First-principles data

Calculations on the reaction O-H* + CoCp2 → O-Co(C5H5)* + CpH (CoCp2 = bis(cyclopentadienyl)cobalt) at a full inhibitor layer of bis(dimethylamino)dimethylsilane (bound by SiMe2(NMe2)2 + H* → SiC4H12N* + C2H7N; 2.1 per nm²), less one molecule per cell, on amorphous SiO₂ surface bearing 4.1 OH groups per nm² (slab cell with a surface area of 1.45 nm²) with optB88-vdW//r2SCAN+rVV10 (remark: not checked against measurements; one patch of a glass that a learned potential made; the reference layer relaxed to a lower form; the slab has a lower form) yield a final-state energy with products adsorbed, relative to reactants at infinite separation of -0.67 eV and a reaction energy including product desorption, relative to the separated reactants of 0.45 eV.